DFT results

BaGa2Se4 (space group Cccm) was studied in HSE06 hybrid DFT, where its calculated least direct gap equals 2.97 eV, its calculated band gap with spin-orbit coupling equals 2.71 eV, its density equals 4.75 g/cm³ and its energy above competing phases equals -43 meV/atom. When BaGa2Se4 (Cccm) is measured, the density is 4.78 g/cm³ (SrAl2Se4 type, directly measured density).
Ba4 N4 Ta1 (space group P-1) was studied in HSE06 hybrid DFT, where its calculated least direct gap equals 0.72 eV and its calculated band gap with spin-orbit coupling equals 0.55 eV.
O4 Pa1 Y1 (space group I41/amd) was studied in HSE06 hybrid DFT, where its calculated least direct gap equals 4.70 eV.
Within HSE06 hybrid DFT, Bi1 In1 La2 N2 (space group R3m) is found to have a calculated least direct gap of 0.94 eV, a calculated band gap with spin-orbit coupling of 0.22 eV, a density of 7.09 g/cm³ and an energy above competing phases of 26 meV/atom.
Within HSE06 hybrid DFT, As2 Rh1 (space group P21/c) is found to have a calculated least direct gap of 0.76 eV and a calculated band gap with spin-orbit coupling of 0.70 eV. When it is measured, the optical gap is 1.15 eV (powder, 298 K, diffuse reflectance) and the optical gap is 1.15 eV (300 K, direct).
Within HSE06 hybrid DFT, B2 Ba1 Hf1 O6 (space group R-3) is found to have a calculated least direct gap of 6.59 eV.
Within HSE06 hybrid DFT, Ba3 O5 Ti1 (space group P4/ncc) is found to have a calculated least direct gap of 4.34 eV.
Within HSE06 hybrid DFT, TlPa3O8 (space group R-3m) is found to have a calculated least direct gap of 3.51 eV.